[r²SCAN+D3(BJ)] HfPtS2Se2 (Pm), sheet, 1 layer: average nearest-neighbor distance ⟨dNN⟩ = 2.470 angstrom, distance between the outermost atomic planes = 3.205 angstrom, a = 3.645 angstrom, lattice parameter b = 6.025 angstrom
[PBE+D3(BJ)] BiSbSe2Te (R3m, No. 160), nanosheet, 2L: average nearest-neighbor distance ⟨dNN⟩ = 2.903 angstrom, distance between the outermost atomic planes = 16.87 angstrom, avg. interlayer spacing = 9.642 angstrom
[rev-vdW-DF2] 1T-FeCl2, nanosheet, 3L: average nearest-neighbor distance ⟨dNN⟩ = 2.450 angstrom, distance between the outermost atomic planes = 14.57 angstrom, avg. interlayer spacing = 5.872 angstrom
[PBE] Cs4NF (C2/m), (010) surface, 9.0 Å film: average nearest-neighbor distance ⟨dNN⟩ = 2.767 angstrom, distance between the top and bottom atomic planes of the slab = 7.320 angstrom, separation of the closest pair of atoms = 2.685 angstrom
[PBE+D3(BJ)] Sb2SeTe2 (R3m), sheet, 3 layers: average nearest-neighbor distance ⟨dNN⟩ = 2.953 angstrom, distance between the outermost atomic planes = 26.73 angstrom, avg. interlayer spacing = 9.743 angstrom
[PBEsol] NiAs-type AuSn (10-10), 3.8 Å slab: average nearest-neighbor distance ⟨dNN⟩ = 2.747 angstrom, distance between the top and bottom atomic planes of the slab = 1.928 angstrom, separation of the closest pair of atoms = 2.747 angstrom
[PBE] HfTiO4 (010) (P2_1/m, No. 11), 5.5 Å slab: average nearest-neighbor distance ⟨dNN⟩ = 1.868 angstrom, distance between the top and bottom atomic planes of the slab = 4.859 angstrom, separation of the closest pair of atoms = 1.792 angstrom
[PBE] NbW2Mo2 (100) (C2/m, No. 12), 13.1 Å slab: average nearest-neighbor distance ⟨dNN⟩ = 2.667 angstrom, distance between the top and bottom atomic planes of the slab = 11.43 angstrom, separation of the closest pair of atoms = 2.600 angstrom
[PBEsol] rock salt MnO (001) (Fm-3m, No. 225), 4.3 Å slab (remark: not the ground state): average nearest-neighbor distance ⟨dNN⟩ = 2.171 angstrom, distance between the top and bottom atomic planes of the slab = 2.225 angstrom, separation of the closest pair of atoms = 2.171 angstrom
[PBEsol] Pt3Au (C2/c), (001) surface, 4.6 Å film: average nearest-neighbor distance ⟨dNN⟩ = 2.718 angstrom, distance between the top and bottom atomic planes of the slab = 2.675 angstrom, separation of the closest pair of atoms = 2.696 angstrom
[PBEsol] Al2O3 (11-20) (R3m, No. 160), 7.5 Å slab: average nearest-neighbor distance ⟨dNN⟩ = 1.797 angstrom, distance between the top and bottom atomic planes of the slab = 7.229 angstrom, separation of the closest pair of atoms = 1.708 angstrom
[PBEsol] LiIrGa2, thin film exposing the (110) face, about 8 Å thick, with silver in place of the outermost lithium: average nearest-neighbor distance ⟨dNN⟩ = 2.568 angstrom, distance between the outermost atomic planes = 7.199 angstrom, minimum distance d_min from a substitution site to any atom in the rest of the slab = 2.672 angstrom
[PBEsol] MnZn (110) (Pm-3m, No. 221), 8.3 Å slab: average nearest-neighbor distance ⟨dNN⟩ = 2.564 angstrom, distance between the top and bottom atomic planes of the slab = 6.715 angstrom, separation of the closest pair of atoms = 2.558 angstrom
[PBE] Pb4S3Se (10-10) (R-3m, No. 166), 3.7 Å slab: average nearest-neighbor distance ⟨dNN⟩ = 2.685 angstrom, distance between the top and bottom atomic planes of the slab = 3.268 angstrom, separation of the closest pair of atoms = 2.541 angstrom
[PBEsol] Ga2AlAs2Sb (Pmn21), (100) surface, 4.1 Å film: average nearest-neighbor distance ⟨dNN⟩ = 2.447 angstrom, distance between the top and bottom atomic planes of the slab = 2.961 angstrom, separation of the closest pair of atoms = 2.404 angstrom
[PBEsol] CoPdGeSi (001) (P2_1, No. 4), 9.4 Å slab: average nearest-neighbor distance ⟨dNN⟩ = 2.348 angstrom, distance between the top and bottom atomic planes of the slab = 8.585 angstrom, separation of the closest pair of atoms = 2.296 angstrom